DFT results

[HSE06] As4BGaIn2 [Pmm2], As_In⁰ center, 32-atom cell: theoretical gap between filled and empty levels = 0.000 eV
[optB86b-vdW] tetragonal InTe2Tl, Sn_In center, 25% Sn: theoretical gap between filled and empty levels = 0.000 eV